With r2SCAN, we obtain for orthorhombic K$_{2}$Li$_{2}$SnTe$_{4}$ (space group Fmm2, No. 42) (+1.2% (001) biaxial strain) a volume per atom of 32.9 A^3/atom.